Simulation summary

Task: estimate the a dielectric-dependent hybrid + SOC result for a β-AlGaO3/β-(AlxGa1−x)2O3 (x = 0.625) heterostructure grown on β-AlIn0.25Ga0.75O3(001).
Answer: conduction band offset of β-Al1.25Ga0.75O3 with respect to β-AlGaO3 0.195 eV, calculated band gap of β-AlGaO3 6.11 eV and calculated band gap of β-Al1.25Ga0.75O3 6.40 eV